First-principles data

We ran EAM (force field) on Al4NiPt3 [R3, No. 146] (+3% strain applied along the [11-20] axis) and found that its volume is 15 Å³ per atom.
We ran GGA-PBE on FeTeSe [Pmn21, No. 31] ((001)-plane biaxial strain: +2%) and found that its volume is 20 Å³ per atom.
We ran GGA-PBE on ZrTi3O8 [C222] and found that its lattice constant a is 5.448 Å, its lattice constant b is 10.03 Å, its lattice constant c is 5.456 Å, its density is 4.042 g/cm³, its mean distance to the nearest neighbour is 1.956 Å and its shortest distance from O to its first shell of neighbours is 1.926 Å.
We ran GGA-PBE on MoBi2N2O2 [P-6m2, No. 187] (pressure: 2.5 GPa) and found that its computed band gap is 0.0 eV.
We ran PET-OMat-S (machine-learned potential) on cubic perovskite potassium metaniobate and found that its lowest optical phonon at the zone centre (negative if imaginary) is -215.3 cm⁻¹.
When Sb2SSeI2 [Pmn21, No. 31] (+1.2% strain applied along the [010] axis) is calculated with PBE+D3(BJ), the energy relative to the unstrained cell is 0.377 meV/atom and the uniaxial stress, positive in tension is 0.354 GPa.
When In3GaSe2S2 [P3m1] is calculated with PBE+D3(BJ), the bulk modulus is 29 GPa.
We ran GGA-PBE on Ni9GaAl2 [P4/mmm] (remark: doubtful: it includes the strain energy of another functional's geometry) and found that its energy of formation is -0.3 eV per atom.